Calculated properties

hybrid DFT (HSE06) run on CuRbTe2 in P21/c, no. 14 finished: calculated band gap E_g = 1.09 eV
DFT (r2SCAN) run on FeRhAl2 in P4/mmm finished: calculated band gap E_g = 0.00 eV
r2SCAN+rVV10 run on In4Se3S2 in C2/m, no. 12 finished: calculated band gap E_g = 1.33 eV
an optimally tuned hybrid with spin-orbit coupling run on Cs2NaAsBr6 in Fm-3m finished: calculated band gap E_g = 4.19 eV
DFT (r2SCAN) run on Hf6Sr24O35Se in P1, no. 1 finished: calculated band gap E_g = 3.70 eV
hybrid DFT (HSE06) run on La3Sb5O12 in I-43m, no. 217 finished: calculated band gap E_g = 4.35 eV
DFT (r2SCAN) run on Bi2Sc3Te in P63/mmc, no. 194 finished: calculated band gap E_g = 0.00 eV
hybrid DFT (HSE06) run on beta-Ba3YB3O9 finished: calculated band gap E_g = 6.47 eV
r2SCANh run on AlB15As8P8 in C2, no. 5 finished: calculated band gap E_g = 1.64 eV
hybrid DFT (HSE06) run on cubic BaZrO3 in Pm-3m finished: calculated band gap E_g = 4.72 eV; vs measured: band gap 5.3 eV (cubic perovskite)
r2SCANh run on LN-type SnZnO3 finished: calculated band gap E_g = 3.00 eV; vs measured: band gap 3.4 eV
hybrid DFT (HSE06) run on KPO3 in Pnma, no. 62 finished: calculated band gap E_g = 6.80 eV
GW (G0W0 from r2SCAN) run on chalcopyrite InLiTe2, start: r²SCAN finished: calculated band gap E_g = 2.72 eV; vs measured: band gap 1.46 eV (chalcopyrite)
r2SCAN+rVV10 run on Y8As4S3 in C2/m, no. 12 finished: calculated band gap E_g = 0.00 eV
hybrid DFT (HSE06) run on GaCr4Se8 in F-43m finished: calculated band gap E_g = 0.00 eV
r2SCANh run on NbTa7Zn8O28 in Cm, no. 8 finished: calculated band gap E_g = 4.77 eV
hybrid DFT (HSE06) run on CoCd16Hg15O16Se16 in P1, no. 1 finished: calculated band gap E_g = 0.30 eV
DD-r2SCANH with spin-orbit coupling run on Mg3ZnTe4 in Pmn21 finished: calculated band gap E_g = 3.40 eV
hybrid DFT (HSE06) run on TiZrPb2O6 in I4mm, no. 107 finished: calculated band gap E_g = 3.40 eV
hybrid DFT (HSE06) run on Zr12BeCa7O32 in Cm, no. 8 finished: calculated band gap E_g = 5.20 eV
hybrid DFT (HSE06) run on Tl4Si5O12 in C2/c, no. 15 finished: calculated band gap E_g = 4.14 eV
HSE06+D3 run on TaCsSBr4 in C2, no. 5 finished: calculated band gap E_g = 3.02 eV
DFT (r2SCAN) run on Ba2LaC3O9F in P21/m, no. 11 finished: calculated band gap E_g = 4.81 eV
r2SCAN+rVV10 run on Cu16Mg7PdGe8Te32 in I-42m finished: calculated band gap E_g = 0.00 eV